First-principles data

titanium nitride (Ti₉N₇) (space group C2/m), copper dissolved at low concentration by DFT-r2SCAN → solution energy of Cu 2.87 eV, heat of solution of copper at its solubility limit 2.90 eV, lattice volume change per dissolved copper atom -0.6 Å3, change in heat of solution ΔH_sol on going from the elemental reference to saturation 0.02 eV
RbLaO2 (space group P63/mmc) by DFT-HSE06 → calculated Eg (direct) 5.03 eV
cesium magnesium scandium selenide (CsMgScSe₃) (space group Cmcm) by r2SCAN+rVV10 → volume 28.8 Å³ per atom
Sr4AcAsSe4 (space group I4/m), (110) surface by r2SCAN+rVV10 → surface formation energy 0.68 J/m²
TiSr₃Ge₂O₉ (space group P-3m1) by DFT-HSE06 → calculated E_gap 4.26 eV
CaSn2Te3 (space group P4/mmm) by DFT-r2SCAN → volume 32.6 Å³ per atom
intermetallic ZrPb (space group Cmcm) by DFT-r2SCAN → magnetic moment per atom 0.00 μB/atom
MgCuSe₄O₁₀ (space group P-1) by r2SCAN+U+rVV10 → volume 13.5 Å³ per atom
Li3Ca3Y3Mg17Zn3 (space group R3m), no spin by DFT-r2SCAN → mass density 2.47 g/cc, E_coh 2.07 eV per atom, Fermi-level density of states 0.482 per eV per atom
Ba₂SiS₄ (barium thiosilicate) (space group Pnma) by DFT-r2SCAN → magnetic moment per atom 0.00 μB/atom
lithium aluminum hafnium oxide (Li₃AlHfO₅) (space group Cm) by DFT-r2SCAN → volume 9.2 Å³ per atom
Zr2TiC3 (space group C2/m) by DFT-r2SCAN → magnetic moment per atom 0.00 μB/atom
normal spinel magnesium indium sulfide by r2SCAN+rVV10 → mass density 4.08 g/cc, energy above the convex hull of competing phases -10 meV atom⁻¹, E_coh 3.82 eV per atom; vs measured: density 4.132 g/cm³ (spinel, X-ray density)
lanthanum actinium titanium oxide (La₃AcTi₄O₁₄) (space group R-3m) by r2SCAN+U → volume 13.1 Å³ per atom
vanadium chromium hydride (V₆Cr₃H) (space group P1), spin polarisation off by DFT-r2SCAN → volume 11.5 Å³ per atom
yttrium tin telluride (YSn₄Te₂) (space group P-3m1), (0001) surface plane by DFT-PBEsol → vacuum work function 5.66 eV